tetragonal MoHf<sub>3</sub>C<sub>4</sub> (space group I4/mmm, #139) was studied in PET-OMAD-S (machine-learned potential), where its second-order elastic constant C<sub>44</sub> equals 118.5 GPa, its Hill-averaged Poisson ratio equals 0.240, its longitudinal sound velocity v<sub>l</sub> (polycrystalline) equals 6.128 km s⁻¹, its shear sound speed (polycrystalline) equals 3.586 km s⁻¹ and its Debye temperature Θ<sub>D</sub> from the average sound velocity equals 522.5 K.
Within MACE-MPA-0 (machine-learned potential), Pb4Sn4SeTe7 (space group R3m) is found to have a second-order elastic constant C<sub>44</sub> of 31.37 GPa, a Hill-averaged Poisson ratio of 0.274, a longitudinal sound velocity v<sub>l</sub> (polycrystalline) of 3.033 km s⁻¹, a shear sound speed (polycrystalline) of 1.691 km s⁻¹ and a Debye temperature Θ<sub>D</sub> from the average sound velocity of 174.1 K.
Within MACE-MPA-0 (machine-learned potential), rhombohedral Pd<sub>3</sub>Mo (space group R-3m, #166) is found to have a second-order elastic constant C<sub>44</sub> of 59.69 GPa, a Hill-averaged Poisson ratio of 0.340, a longitudinal sound velocity v<sub>l</sub> (polycrystalline) of 4.866 km s⁻¹, a shear sound speed (polycrystalline) of 2.394 km s⁻¹ and a Debye temperature Θ<sub>D</sub> from the average sound velocity of 322.0 K.
tetragonal Ga<sub>2</sub>NiRu<sub>2</sub> (space group I4mm, #107) was studied in MACE-MPA-0 (machine-learned potential), where its second-order elastic constant C<sub>44</sub> equals 96.65 GPa, its Hill-averaged Poisson ratio equals 0.341, its longitudinal sound velocity v<sub>l</sub> (polycrystalline) equals 5.346 km s⁻¹, its shear sound speed (polycrystalline) equals 2.628 km s⁻¹ and its Debye temperature Θ<sub>D</sub> from the average sound velocity equals 371.0 K.
Within SevenNet-0 (machine-learned potential), rhombohedral Ga<sub>4</sub>Pd<sub>2</sub>CoCa (space group R-3m, #166) is found to have a second-order elastic constant C<sub>44</sub> of 12.81 GPa, a Hill-averaged Poisson ratio of 0.408, a longitudinal sound velocity v<sub>l</sub> (polycrystalline) of 3.765 km s⁻¹, a shear sound speed (polycrystalline) of 1.482 km s⁻¹ and a Debye temperature Θ<sub>D</sub> from the average sound velocity of 194.1 K.
Within PBEsol, rhombohedral Ge<sub>4</sub>STe<sub>3</sub> (space group R3m, #160) is found to have a second-order elastic constant C<sub>44</sub> of 46.81 GPa, a Hill-averaged Poisson ratio of 0.232, a longitudinal sound velocity v<sub>l</sub> (polycrystalline) of 3.800 km s⁻¹, a shear sound speed (polycrystalline) of 2.246 km s⁻¹ and a Debye temperature Θ<sub>D</sub> from the average sound velocity of 253.4 K.
Within SevenNet-0 (machine-learned potential), tetragonal Y<sub>2</sub>AsBi (space group P4/mmm, #123) is found to have a second-order elastic constant C<sub>44</sub> of 13.76 GPa, a Hill-averaged Poisson ratio of 0.333, a longitudinal sound velocity v<sub>l</sub> (polycrystalline) of 3.861 km s⁻¹, a shear sound speed (polycrystalline) of 1.933 km s⁻¹ and a Debye temperature Θ<sub>D</sub> from the average sound velocity of 210.8 K.
tetragonal Al<sub>2</sub>Y<sub>3</sub>Mg (space group P4/mmm, #123) was studied in PET-MAD-S 1.6 (machine-learned potential), where its second-order elastic constant C<sub>44</sub> equals 55.73 GPa, its Hill-averaged Poisson ratio equals 0.237, its longitudinal sound velocity v<sub>l</sub> (polycrystalline) equals 5.095 km s⁻¹, its shear sound speed (polycrystalline) equals 2.992 km s⁻¹ and its Debye temperature Θ<sub>D</sub> from the average sound velocity equals 338.5 K.
Within SevenNet-0 (machine-learned potential), Cd7HgSeTe7 (space group R3m) is found to have a second-order elastic constant C<sub>44</sub> of 8.71 GPa, a Hill-averaged Poisson ratio of 0.369, a longitudinal sound velocity v<sub>l</sub> (polycrystalline) of 2.914 km s⁻¹, a shear sound speed (polycrystalline) of 1.328 km s⁻¹ and a Debye temperature Θ<sub>D</sub> from the average sound velocity of 135.4 K.
Within MACE-MPA-0 (machine-learned potential), tetragonal Ni<sub>3</sub>Pt<sub>5</sub> (space group I-4m2, #119) is found to have a second-order elastic constant C<sub>44</sub> of 91.64 GPa, a Hill-averaged Poisson ratio of 0.354, a longitudinal sound velocity v<sub>l</sub> (polycrystalline) of 4.427 km s⁻¹, a shear sound speed (polycrystalline) of 2.103 km s⁻¹ and a Debye temperature Θ<sub>D</sub> from the average sound velocity of 291.5 K.
tetragonal Ga<sub>2</sub>BP<sub>2</sub>As (space group I-4m2, #119) (on the lattice of Al2BP2As) was studied in PET-OMat-S (machine-learned potential), where its second-order elastic constant C<sub>44</sub> equals 61.43 GPa, its Hill-averaged Poisson ratio equals 0.247, its longitudinal sound velocity v<sub>l</sub> (polycrystalline) equals 6.078 km s⁻¹, its shear sound speed (polycrystalline) equals 3.524 km s⁻¹ and its Debye temperature Θ<sub>D</sub> from the average sound velocity equals 441.4 K.
Within SevenNet-l3i5 (machine-learned potential), tetragonal PtIrPd<sub>6</sub> (space group P4/mmm, #123) is found to have a second-order elastic constant C<sub>44</sub> of 96.85 GPa, a Hill-averaged Poisson ratio of 0.359, a longitudinal sound velocity v<sub>l</sub> (polycrystalline) of 4.612 km s⁻¹, a shear sound speed (polycrystalline) of 2.163 km s⁻¹ and a Debye temperature Θ<sub>D</sub> from the average sound velocity of 292.0 K.